Computed values

A Zn atom (neighbours O at 1.96, 1.97, 2.04 and 2.05 Å; nearest metal In at 3.13 Å; 5.34 Å from the defect) at an O vacancy holding one H (charge 0; as H on metal; the missing O was bonded to 2 In and 1 Ga; nearest metals In at 1.7 Å, In at 2.1 Å, Ga at 2.9 Å, Zn at 3.0 Å and Ga at 3.1 Å) in amorphous InGaZnO4 of low density (5.53 g/cm³) was studied in DFT-r2SCAN (remark: a learned potential made the glass; it may ionize in a larger cell; this form is never the stable one in HSE06), where its N_s↑ − N_s↓ in the atom's PAW sphere equals 0.004 electrons, its p-orbital spin population in the atom's PAW sphere equals 0.003 electrons and its d component of the site-projected spin magnetisation (PAW sphere) equals 0.002 electrons.